DFT results

With DD-r²SCAN, we obtain for substitutional Zn in C (Fd-3m, no. 227) (spin magnetic moments of 1 and 0 μB in charge states -1 and -2, respectively) a (-/2-) defect level above the top of the valence band of 3.15 eV and a (-/2-) defect level below the bottom of the conduction band of 2.44 eV.
With DD-r²SCAN, we obtain for substitutional Au on the Ti site in tetragonal SrTiO3 (spin magnetic moments of 0 and 1 μB in charge states +1 and 0, respectively) (remark: one charge is never the lowest (negative U); depends on the cell's size; may include a distortion of the host itself) a mass-weighted atomic displacement between the relaxed +1 and 0 charge states of 2.93 amu^½ Å and a largest atom displacement on changing charge state, +1/0 of 0.24 angstrom.
With r²SCAN ΔSCF on r²SCAN+rVV10 geometries, we obtain for a Ti atom (bonded to 4 F, and to O of the surface) of intact adsorbed TiF4 on Ir(111) surface with a 1/4 ML (2×2) oxygen overlayer in fcc hollow sites (adsorption density 0.98 nm⁻²) (remark: its lab check passed, but had no case like this; partly dissociated, with a bond stretched by over 18%; its calibration, in a metal, may not carry over; a bond of the surface opens; less sure for a transition metal in a compound) a Ti 2p3/2 binding energy (referenced to the Fermi level, calibrated to one measured line) of 456.27 eV.
Calculations on the Ge-Ge bond rupture of Ge(OH)-Ge under attack by HF2⁻ in aqueous solution, at a corner of a ten-atom cage of germanium with H caps, as on a (111) face (cluster model) (with 3 extra explicit water molecules and 1 M etchant, via an associative route) with r²SCAN-D4/SMD//B3LYP-D4 (remark: this method missed its lab check; ωB97M-V's barriers for Ge and SiGe are far above those from measured etch rates) yield a Gibbs free energy barrier at 25 °C (largest rise from the reactants or any preceding minimum) of 121.7 kJ/mol and a log10 of the Eyring rate constant per bond (s⁻¹) at 25 °C and 1 M etchant of -8.5.
Calculations on a freestanding (110) thin film (t = 0.99 nm) of CuAl2 (I4/mcm, no. 140) (ordered chlorine adsorption at 4.9 atoms/nm² on the upper face of a slab of 9 atomic planes, each side ending in Al initially 1.35 Å from the Al plane beneath, conduction along [1-1-1] at 300 K) with r2SCAN (remark: not checked against measurements) yield a G_ball/W of 6.97 G₀/nm, a conductance per unit cross-section in the ballistic limit of 0.546 ×10¹⁵ S/m², a conductance per unit cross section relative to bulk in the ballistic limit of 0.572, a conductivity relative to bulk at the same constant relaxation time of 0.379 and a ballistic conductance ratio G/G_clean (same crystallographic direction) of 0.583.
Calculations on Ru(CO)2 adsorbed on Al-terminated RuAl(100) precovered with 16.7 O per nm² (simulation cell of 1.07 nm² in the surface plane) with rev-vdW-DF2 (remark: the surface itself rearranges; the layer rearranges into a lower form than its reference; the layer has a lower arrangement that the search missed) yield a net Bader charge of the adsorbate of -0.52 e, a Δφ on adsorption of -0.52 eV and a largest harmonic frequency of the adsorbed species of 2038 cm^-1.
Calculations on a chemisorbed N atom on acac-modified Rh(111) (ligand density 1.9 nm⁻²) (1.57 nm² cell, acac: acetylacetonate) with RPBE//rev-vdW-DF2 (remark: the same calculation in rev-vdW-DF2 missed its lab check on clean surfaces) yield a formation energy relative to NH3(g) and H2(g) of 0.82 eV.
Calculations on aqueous Si-Ge scission with F⁻ as the etching species (SiH2(GeH3)-GeH3 cluster for SiGe) (1 explicit waters beyond the reactants, c(etchant) = 1 mol/L, associative) with ωB97M-V/SMD//B3LYP-D4 (remark: this method missed its lab check; with so few waters the separated reactants lie too high, so the etchant seems too reactive) yield an E_el(reactant complex) − E_el(separated reactants) of -11.5 kJ/mol, an electronic energy of the first saddle point (Si–F bond formation) measured from the separated reactants of -13.4 kJ/mol, an E_el(INT1, adduct) − E_el(separated reactants) of -35.4 kJ/mol, a ΔE_el(separated reactants → IM2, bond broken and new group on the central atom) of -11.3 kJ/mol, an electronic energy of INT3 with respect to the isolated reactants, scissile bond broken and a new group attached to the central atom of -13.5 kJ/mol and an electronic energy ΔE of transition state 4 (H transfer) with respect to the free reactants of 7.3 kJ/mol.
Calculations on substitutional Ca on the Al site in AlN (charge +1, spin 1, about Cs symmetry, nucleus: Ca with 5 N at 2.16 to 2.85 Å, part of the defect, 2.23 Å from the atom with the most spin) with r²SCAN on HSE06 geometries (remark: the isotropic part lacks core polarization) yield an isotropic hyperfine coupling constant a_iso of ⁴³Ca of -10.1 MHz and an anisotropic ⁴³Ca hyperfine constant b (A∥ = a + 2b) of 3.56 MHz.
With r2SCAN, we obtain for Te-doped AlP (F-43m, 7.6×10²⁰ cm⁻³, 3.12% of P sites substituted) (periodically doped with neutral impurities, r2SCAN cell parameters from before doping, excluding SOC) (remark: not checked against measurements) a rigid-band Fermi level above the CBM of the pristine host at the same electron density of 0.352 eV and a rigid-band density of states at the Fermi level of the undoped host at the same electron concentration of 3.8e+21 per eV per cm³.
Calculations on S_Si at the NiSi2(111) (Si-terminated)/TaN(0001) (WC-type, Ta-terminated) coincidence interface (Γ = 1/0.88 atoms/nm², 7:12 interface supercell, twisted by 10.9°, TaN lattice strained -1% and -1%) with PBEsol (remark: the same calculation in r2SCAN missed its lab check; an idealized interface, with no sites tried inside the TaN; the conductor would break within itself first) yield a Rice-Wang change in work of separation per solute atom, solute on the TaN fracture surface (negative if embrittling) of -2.91 eV.
Calculations on the etch step *Mo + *NH2 + HF(g) → *Mo-F + NH3(g) (HF turning NH2 into NH3; once the site has reacted with 2 HF) on bare (001) face of beta-phase Mo2N (lateral cell area of 1.44 nm²) with RPBE//r²SCAN+rVV10 (remark: not checked against measurements; a better way to the gas may need less; its electronic state is in doubt; r2SCAN+rVV10's magnetism here may be an artefact; the surface is metastable, as it has a lower form) yield a desorption energy of the volatile product of 1.13 eV.